[r2SCAN] GeMoO2 [R-3m]: ΔH_f = -1.3 eV per atom
[r2SCAN] MgZr3Fe8 [R3m, no. 160]: highest magnetic moment on any atom = 2.50 Bohr magnetons, saturation magnetization = 0.96 T, magnitude of the spin polarization at the Fermi level = 8 %, energy gain of the FM state over the most stable alternative spin configuration = 31 meV per magnetic atom
[r2SCAN] ZrSiO4 [I41/amd, no. 141]: net magnetization = 0.0 μB/atom
[r2SCAN] TiMn2Ga5 [I4/mmm]: B_0 = 97 GPa